First-principles data

dissociation of adsorbed CH3CHC(O)CHC into adsorbed CH3CC(O)CHC and H on Ru(0001)
functional: optB88-vdW//rev-vdW-DF2
remark: the same calculation in rev-vdW-DF2 missed its lab check
Ea from the adsorbed reactant: 0.86 eV

dissociation of adsorbed MoI2 into adsorbed MoI and I on Mo(321)
functional: optB88-vdW//rev-vdW-DF2
remark: the same calculation in rev-vdW-DF2 missed its lab check; DFT didn't follow the whole path
Ea from the adsorbed reactant: 0.21 eV

surface reaction RhCl(ads) → Rh(ads) + Cl(ads) on Rh(211)
functional: optB88-vdW//rev-vdW-DF2
remark: the same calculation in rev-vdW-DF2 missed its lab check
Ea from the adsorbed reactant: 0.19 eV